r2SCAN predicts that a (001) slab of monoclinic ordered IrGe0.75Si0.25 [Pm, no. 6] (Ge termination above Ir) has a work function of 4.65 eV.

HSE06 gives the (010) surface of Ba3CaSi2 [Ibam] (ending in Ba over Si, from the bulk band edges) an ionization potential of 1.92 eV.